We ran r²SCAN on the (001) surface of Mn3Pd5CuPb intermetallic [Pmm2] and found that its Ead (intact H2S, r2SCAN) is -0.19 eV.